Simulation summary

anatase (titanium dioxide), N_O–Mg_Ti pair, charge 0, spin 1/2, about Cs symmetry, nucleus: N with 1 O at 1.36 Å and 2 Ti at 1.95 to 2.02 Å, part of the defect and with the most spin | r²SCAN on HSE06 geometries (remark: the sign means little, as η is near 1) | ¹⁴N NQCC: -4.92 MHz
Si-terminated hexagonal MoSi2(10-11) with one Mo atom 1.7 Å below the surface replaced by In, In does not stay on-site when relaxed | RPBE on rescaled rev-vdW-DF2 geometries (remark: the same calculation in rev-vdW-DF2 missed its lab check on pure metals) | formation energy of substitutional In at the Mo site relative to InH3(g) − 3/2 H2(g) and Mo(s): 0.10 eV | seg. energy (ref. like site at depth 4.6 Å, negative favors this site): -2.86 eV